{"compound": "C₂₄H₁₆S₂", "space_group": "No. 14", "system": "at a pressure of 1 GPa", "method": "rVV10", "computed minimum vertical band gap [eV]": 1.727}
{"compound": "Sc2O3", "space_group": "R3m", "method": "HSEsol", "computed minimum vertical band gap [eV]": 5.196, "observed": "Sc2O3 (cubic, Ia-3): band gap = 6.0 eV"}
{"compound": "strontium zinc sulfide (Sr₃ZnS₄)", "space_group": "No. 123", "method": "DD-RSH-CAM", "computed minimum vertical band gap [eV]": 2.918}
{"compound": "SbNO", "space_group": "No. 9", "method": "r²SCAN", "computed minimum vertical band gap [eV]": 2.120}